Within RPBE on rescaled r2SCAN geometries, a free-standing 1.09 nm thick (112) film of NbP (I41md) (10 atomic layers, unlike faces with the top one Nb-terminated) (remark: functionals differ widely on its moments) is found to have a N(EF) of 0.446 states/(eV atom).
A free-standing wire, 1.24 nm across and running along [111], of Ta (Im-3m) (19-atom repeat unit) was studied in PBEsol on rescaled r2SCAN geometries (remark: functionals differ widely on its moments), where its N(EF) equals 1.51 states/(eV atom).
A random distribution of C on the N sublattice of HfN (Fm-3m) (defect-to-lattice-site ratio 2.9:100, corresponding to 6% of the nitrogen positions) was studied in LDA on PBEsol geometries, where its N(EF) equals 0.32 states/(eV atom).
Within RPBE on rescaled r2SCAN geometries, a free-standing (111) slab, 0.69 nm thick, of Al (Fm-3m) (3 layers of atoms, upper face decorated with ordered hydrogen adatoms at an areal density of 7.3 nm⁻²) is found to have a density of states at the Fermi energy per conductor atom of 0.483 states/(eV atom).
A free-standing (100) slab, 0.75 nm thick, of AlRu (Pm-3m) (5-layer slab, Al-terminated on both sides) was studied in PBEsol on rescaled r2SCAN geometries, where its N(EF) equals 0.201 states/(eV atom).
A free-standing (001) slab, 0.59 nm thick, of AsTa (I41md) (asymmetric slab of 4 atomic layers, Ta-terminated top surface) was studied in PBEsol on rescaled r2SCAN geometries, where its N(EF) equals 0.701 states/(eV atom).
Within PBEsol on rescaled r2SCAN geometries, a free-standing (100) slab, 1.3 nm thick, of SiTi (Pnma) (16-atomic-layer slab, Ti-terminated on both sides, unrelaxed spacing of 0.86 Å to the subsurface Si layer) is found to have a N(EF) of 0.386 states/(eV atom).
Within LDA on PBEsol geometries, N atoms randomly occupying interstitial sites in Ir (Fm-3m) (5.8 defects per 100 lattice sites) is found to have a N(EF) of 0.92 states/(eV atom).
A free-standing (001) slab, 0.59 nm thick, of AsNb (I41md) (asymmetric slab of 4 atomic layers, ordered Cl adlayer (8.3 atoms/nm²) on the Nb-terminated top surface) was studied in PBEsol + non-self-consistent spin-orbit coupling on rescaled r2SCAN geometries, where its density of states at the Fermi energy per conductor atom equals 0.722 states/(eV atom).
Antisite disorder in Al3Lu (Pm-3m) (long-range order parameter 0.00, where 1 is ordered and 0 random) was studied in LDA on PBEsol geometries (remark: the lattice partly rebuilt itself on relaxing; a cell changed shape, which a film might not allow), where its N(EF) equals 0.48 states/(eV atom) and its E − E_perfect per atom equals 0.235 eV atom⁻¹.
Within RPBE on rescaled r2SCAN geometries, a free-standing wire, 0.85 nm across and running along [100], of CoSi2 (Fm-3m) (modeled as a periodic Co8Si16 cell of 24 atoms) (remark: functionals differ widely on its moments) is found to have a N(EF) of 0.469 states/(eV atom).
Within r2SCAN meta-GGA, a free-standing (110) slab, 3.11 nm thick, of Al2Cu (I4/mcm) (29-atomic-layer slab with two Al-terminated surfaces, each cleaved 1.35 Å above the underlying Al layer) is found to have a N(EF) of 0.340 states/(eV atom).
Anti-site disordering in AlZr (Cmcm) (long-range order parameter S = 0.75, with 1 fully ordered and 0 fully disordered) was studied in LDA on PBEsol geometries (remark: a cell changed shape, which a film might not allow), where its N(EF) equals 0.75 states/(eV atom) and its E − E_perfect per atom equals 0.109 eV atom⁻¹.
Within r2SCAN meta-GGA, a free-standing wire, 1.65 nm across and running along [110], of MoSi2 (I4/mmm) (modeled as a periodic Mo24Si48 cell of 72 atoms) is found to have a N(EF) of 0.362 states/(eV atom).
A free-standing (111) slab, 2.94 nm thick, of Pt (Fm-3m) (thickness of 13 atomic planes) was studied in PBEsol + non-self-consistent spin-orbit coupling, where its N(EF) equals 1.81 states/(eV atom).
Within LDA on PBEsol geometries, randomly placed Ni vacancies in Ni2Al3 (P-3m1) (3.0 per 100 lattice sites, or 8% of the Ni sites) is found to have a N(EF) of 0.30 states/(eV atom).
Within DFT (PBEsol), a random distribution of Si on the Os sublattice of OsSi (Pm-3m) (defect-to-lattice-site ratio 6.1:100, corresponding to 12% of the osmium positions) (remark: many defects may have changed form on relaxing) is found to have a N(EF) of 0.22 states/(eV atom).
Anti-site disordering in AlTi (P4/mmm) (long-range order parameter S = 0.90, with 1 fully ordered and 0 fully disordered) was studied in DFT (PBEsol), where its N(EF) equals 0.86 states/(eV atom) and its E − E_perfect per atom equals 0.025 eV atom⁻¹.
A free-standing wire, 0.48 nm across and running along [10-10], of Os (P63/mmc) (6-atom repeat unit) was studied in PBEsol on rescaled r2SCAN geometries, where its N(EF) equals 1.93 states/(eV atom).
Randomly placed Al vacancies in Al3Zr (I4/mmm) (D023 structure, 2.9 per 100 lattice sites, or 4% of the Al sites) was studied in LDA on PBEsol geometries, where its N(EF) equals 0.32 states/(eV atom).
Within LDA on PBEsol geometries, a random distribution of Ti on the Ta sublattice of CTa (Fm-3m) (defect-to-lattice-site ratio 2.9:100, corresponding to 6% of the tantalum positions) is found to have a N(EF) of 0.31 states/(eV atom).
A free-standing (110) slab, 1.06 nm thick, of AlIr (Pm-3m) (5 layers of atoms, upper face decorated with ordered hydrogen adatoms at an areal density of 7.9 nm⁻²) was studied in PBEsol + non-self-consistent spin-orbit coupling on rescaled r2SCAN geometries, where its density of states at the Fermi energy per conductor atom equals 0.252 states/(eV atom).
Within DFT (PBEsol), randomly placed Al atoms on Ti sites in Ti (P63/mmc) (6.2 per 100 lattice sites) is found to have a N(EF) of 0.95 states/(eV atom).
Within RPBE on rescaled r2SCAN geometries, a free-standing 0.38 nm thick (110) film of NiSi2 (Fm-3m) (2 atomic layers) is found to have a N(EF) of 0.267 states/(eV atom).